Simulation summary

PBEsol gives BaSr2NiO4 (C2/c) a speed of sound (longitudinal, polycrystalline) of 5.062 km s⁻¹, a speed of sound (shear waves, polycrystal) of 2.771 km s⁻¹ and a Debye temperature from elastic constants of 364.9 K.
PET-MAD-S 1.6 (machine-learned potential) predicts that Ra2LaMoO6 (Fm-3m, no. 225) has a speed of sound (longitudinal, polycrystalline) of 5.013 km s⁻¹, a speed of sound (shear waves, polycrystal) of 2.956 km s⁻¹ and a Debye temperature from elastic constants of 383.5 K.
PET-MAD-S 1.6 (machine-learned potential) predicts that K2TeI6 (Fm-3m, no. 225) has a speed of sound (longitudinal, polycrystalline) of 2.003 km s⁻¹, a speed of sound (shear waves, polycrystal) of 1.001 km s⁻¹ and a Debye temperature from elastic constants of 94.91 K.
PBEsol gives In2Ga2AlN5 (Imm2) a speed of sound (longitudinal, polycrystalline) of 6.672 km s⁻¹, a speed of sound (shear waves, polycrystal) of 3.640 km s⁻¹ and a Debye temperature from elastic constants of 518.4 K.
SOGGA predicts that SrZnCdF6 (P312, no. 149) has a speed of sound (longitudinal, polycrystalline) of 4.593 km s⁻¹, a speed of sound (shear waves, polycrystal) of 2.186 km s⁻¹ and a Debye temperature from elastic constants of 294.7 K.
PET-MAD-S 1.6 (machine-learned potential) predicts that Zr2Rh6B (Fm-3m) has a speed of sound (longitudinal, polycrystalline) of 5.674 km s⁻¹, a speed of sound (shear waves, polycrystal) of 3.004 km s⁻¹ and a Debye temperature from elastic constants of 411.7 K.
PBEsol predicts that SrRhNi (Imma, no. 74) has a speed of sound (longitudinal, polycrystalline) of 4.594 km s⁻¹, a speed of sound (shear waves, polycrystal) of 2.393 km s⁻¹ and a Debye temperature from elastic constants of 308.5 K.
MACE-MPA-0 (machine-learned potential) predicts that ZrRhNiIn (F-43m) has a speed of sound (longitudinal, polycrystalline) of 4.407 km s⁻¹, a speed of sound (shear waves, polycrystal) of 1.826 km s⁻¹ and a Debye temperature from elastic constants of 240.0 K.
HSE06 gives ZrTiZn10 (C2/m, no. 12) a speed of sound (longitudinal, polycrystalline) of 4.747 km s⁻¹, a speed of sound (shear waves, polycrystal) of 2.692 km s⁻¹ and a Debye temperature from elastic constants of 356.7 K.
BEEF-vdW predicts that MgCd2ZnTe4 (Cm, no. 8) has a speed of sound (longitudinal, polycrystalline) of 3.242 km s⁻¹, a speed of sound (shear waves, polycrystal) of 1.643 km s⁻¹ and a Debye temperature from elastic constants of 167.8 K.
rVV10 gives CdFeSn (P4/nmm, no. 129) a speed of sound (longitudinal, polycrystalline) of 3.411 km s⁻¹, a speed of sound (shear waves, polycrystal) of 1.698 km s⁻¹ and a Debye temperature from elastic constants of 207.3 K.
PBEsol predicts that Mo10AlSn (C2/m, no. 12) has a speed of sound (longitudinal, polycrystalline) of 5.983 km s⁻¹, a speed of sound (shear waves, polycrystal) of 2.873 km s⁻¹ and a Debye temperature from elastic constants of 385.0 K.
PET-OMat-S (machine-learned potential) gives BaY3Pd (Pm-3m, no. 221) a speed of sound (longitudinal, polycrystalline) of 3.709 km s⁻¹, a speed of sound (shear waves, polycrystal) of 1.986 km s⁻¹ and a Debye temperature from elastic constants of 201.2 K.
PBEsol predicts that BaSrGe (F-43m, no. 216) has a speed of sound (longitudinal, polycrystalline) of 3.094 km s⁻¹, a speed of sound (shear waves, polycrystal) of 1.645 km s⁻¹ and a Debye temperature from elastic constants of 161.4 K.
PBEsol predicts that CaNiPd (Imma) has a speed of sound (longitudinal, polycrystalline) of 4.967 km s⁻¹, a speed of sound (shear waves, polycrystal) of 2.605 km s⁻¹ and a Debye temperature from elastic constants of 340.6 K.
MACE-MPA-0 (machine-learned potential) predicts that Al3InPAsSb2 (Cm) has a speed of sound (longitudinal, polycrystalline) of 4.624 km s⁻¹, a speed of sound (shear waves, polycrystal) of 2.420 km s⁻¹ and a Debye temperature from elastic constants of 268.9 K.
PET-MAD-S 1.6 (machine-learned potential) gives SnSi4Ge2C3 (Cm, no. 8) a speed of sound (longitudinal, polycrystalline) of 7.283 km s⁻¹, a speed of sound (shear waves, polycrystal) of 4.300 km s⁻¹ and a Debye temperature from elastic constants of 575.0 K.
PBEsol gives Nb3MoW2Ru3Ni3 (P-1, no. 2) a speed of sound (longitudinal, polycrystalline) of 5.760 km s⁻¹, a speed of sound (shear waves, polycrystal) of 2.891 km s⁻¹ and a Debye temperature from elastic constants of 399.8 K.
MACE-MPA-0 (machine-learned potential) gives ScNiCuAl (F-43m) a speed of sound (longitudinal, polycrystalline) of 5.600 km s⁻¹, a speed of sound (shear waves, polycrystal) of 2.903 km s⁻¹ and a Debye temperature from elastic constants of 397.2 K.
r2SCAN predicts that GdYO2F2 (C2/m) has a speed of sound (longitudinal, polycrystalline) of 5.984 km s⁻¹, a speed of sound (shear waves, polycrystal) of 3.209 km s⁻¹ and a Debye temperature from elastic constants of 448.4 K.
PBEsol gives Al5P4As (Imm2, no. 44) a speed of sound (longitudinal, polycrystalline) of 7.348 km s⁻¹, a speed of sound (shear waves, polycrystal) of 4.095 km s⁻¹ and a Debye temperature from elastic constants of 492.8 K.
HSE06 gives GdPdZn2Al (Imm2, no. 44) a speed of sound (longitudinal, polycrystalline) of 3.987 km s⁻¹, a speed of sound (shear waves, polycrystal) of 1.797 km s⁻¹ and a Debye temperature from elastic constants of 226.7 K.
PET-MAD-S 1.6 (machine-learned potential) gives Mg4AlNbO8 (F-43m, no. 216) a speed of sound (longitudinal, polycrystalline) of 8.284 km s⁻¹, a speed of sound (shear waves, polycrystal) of 4.628 km s⁻¹ and a Debye temperature from elastic constants of 702.0 K.
WC gives NaZnCdGaO4 (I-4, no. 82) (remark: doubtful: it relaxed to a cell whose proportions differ from the given one's by over 8%) a speed of sound (longitudinal, polycrystalline) of 4.794 km s⁻¹, a speed of sound (shear waves, polycrystal) of 2.257 km s⁻¹ and a Debye temperature from elastic constants of 319.6 K.
PBEsol predicts that In4AsPSb2 (I-4) has a speed of sound (longitudinal, polycrystalline) of 3.884 km s⁻¹, a speed of sound (shear waves, polycrystal) of 2.097 km s⁻¹ and a Debye temperature from elastic constants of 223.2 K.
PBEsol predicts that Hf8Rh2AgAu (I4/mmm, no. 139) has a speed of sound (longitudinal, polycrystalline) of 4.042 km s⁻¹, a speed of sound (shear waves, polycrystal) of 2.103 km s⁻¹ and a Debye temperature from elastic constants of 262.3 K.
PBEsol predicts that Li3Rh6SiGe2 (Immm, no. 71) has a speed of sound (longitudinal, polycrystalline) of 6.097 km s⁻¹, a speed of sound (shear waves, polycrystal) of 3.437 km s⁻¹ and a Debye temperature from elastic constants of 494.7 K.
PBEsol predicts that K2Tl2SeS3 (Fmm2, no. 42) has a speed of sound (longitudinal, polycrystalline) of 2.780 km s⁻¹, a speed of sound (shear waves, polycrystal) of 1.564 km s⁻¹ and a Debye temperature from elastic constants of 174.2 K.
PBEsol gives Ni2CuAl (I4/mmm, no. 139) a speed of sound (longitudinal, polycrystalline) of 6.184 km s⁻¹, a speed of sound (shear waves, polycrystal) of 3.227 km s⁻¹ and a Debye temperature from elastic constants of 480.5 K.
SevenNet-0+D3(BJ) (machine-learned potential) gives KRbHgTe (F-43m, no. 216) a speed of sound (longitudinal, polycrystalline) of 2.245 km s⁻¹, a speed of sound (shear waves, polycrystal) of 1.052 km s⁻¹ and a Debye temperature from elastic constants of 106.6 K.
PBEsol predicts that Ti6MoWCo4 (I4/mmm) has a speed of sound (longitudinal, polycrystalline) of 5.723 km s⁻¹, a speed of sound (shear waves, polycrystal) of 2.645 km s⁻¹ and a Debye temperature from elastic constants of 371.5 K.
PET-OMAD-S (machine-learned potential) gives ZrS2 (Fd-3m, no. 227) a speed of sound (longitudinal, polycrystalline) of 4.583 km s⁻¹, a speed of sound (shear waves, polycrystal) of 2.701 km s⁻¹ and a Debye temperature from elastic constants of 315.3 K.